Computed values

1. NiAg₂Cu₄(100) surface (space group #107), 4.1 Å thick film: LDA (remark: doubtful: it includes the strain energy of another functional's geometry) surface energy 2.19 J/m^2
2. ZrPd₂Al₅(100) surface (space group #139), 6.1 Å thick film: PBEsol surface energy 1.77 J/m^2